With r2SCAN+U, we obtain for La2Np2O9 (P-1) a neptunium 5f occupation number per atom of 3.6, a VBM-referenced center of mass of the occupied Np 5f partial DOS of -1.34 eV, an oxygen 2p occupation number per atom of 4.5 and a VBM-referenced center of mass of the occupied O 2p partial DOS of -2.07 eV.
With r2SCAN, we obtain for Ba2InO11V3 (P21/c) a vanadium 3d occupation number per atom of 3.0, a VBM-referenced center of mass of the occupied V 3d partial DOS of -2.84 eV, an oxygen 2p occupation number per atom of 4.9 and a VBM-referenced center of mass of the occupied O 2p partial DOS of -1.83 eV.